Computed values

We ran r2SCAN on Pd₂Ag₅ (#15) and found that its shortest distance between two atoms is 2.824 Å. When a 2D sheet of ordered ZrSe₁.₅Te₀.₅ (#8) (layer number N = 1) is calculated with HSE03, the calculated smallest direct gap is 0.470 eV. When a (100) film of Y2IrSi2 (about 13 Å thick (on the ordered crystal's own axes), with Lu for the outermost Y) is calculated with PBEsol, the density of states within about 0.2 eV of the Fermi level is 0.612 states/eV per atom. When a 2D sheet of InPbClI₂ (#63) (3 ML) is calculated with LDA, the calculated band gap is 1.95 eV. When the (112̄0) face of CaNiO₃ (#167) (8.0 Å thick film) is calculated with BEEF-vdW, the work function is 6.49 eV. When a neutral Nb vacancy defect in Ti₄NbN₄ (#87) (36-atom simulation cell) is calculated with HSE12, the density of states within about 0.4 eV of the Fermi level is 0.264 states/eV per atom. We ran r2SCANh on Rb substituting for K (next to 6 Bi and 8 K) in K5AuBi2 (R-3m) (1 in 20) and found that its calculated widest gap near the Fermi level is 1.143 eV and its calculated gap between filled and empty levels is 1.143 eV. We ran HSE06 on As at the Al position in Co₂AlSi₂ (#164) (site fraction 1/6) and found that its substitution energy is 1.22 eV. When a 2D sheet of ordered GeSe₀.₅Te₀.₅ (#26) (2 ML) is calculated with r2SCAN+rVV10, the mean distance to the nearest neighbour is 2.613 Å and the height between the outermost atoms is 8.840 Å. When the (100) face of MgHf₂In₃ (#65) (6.2 Å thick film) is calculated with r2SCAN, the surface energy is 1.48 J/m2. When ordered LaAs₀.₅Sb₀.₅ (#12) is calculated with PBEsol, the lattice constant a is 6.289 Å, the lattice constant b is 6.283 Å, the lattice constant c is 6.297 Å, the density is 6.335 g/cm³, the mean distance to the nearest neighbour is 3.141 Å and the mean distance from Sb to its 6 nearest neighbours is 3.145 Å. When Br at the S position (site 10 of 10) in Ta₂W₃S₁₀ (#1) (site fraction 1/20) is calculated with EV93, the density of states within about 0.4 eV of the Fermi level is 0.287 states/eV per atom. We ran HSE06 on the (101) face of Fe₆Co₂N (#139) (16.5 Å thick film) and found that its net magnetic moment is 2.40 μB/atom. We ran HISS on Al at the vanadium position in NbVO₅ (#62) (site fraction 1/4) (remark: doubtful: the moment doesn't fit the electron count, so bands are partly filled on this k-mesh) and found that its calculated widest gap near the Fermi level is 2.255 eV, its calculated gap between filled and empty levels is 0.000 eV, its net spin moment of the cell is 1 μB and its largest spin moment on one atom is 0.545 μB. When the (110) surface of CaGaI3 (C2/m) (12.9 Å film) is calculated with HSE06, the calculated smallest direct gap is 3.909 eV. When PtAgF₄ (#69) is calculated with vdW-DF-cx, the density of states within about 0.4 eV of the Fermi level is 1.020 states/eV per atom.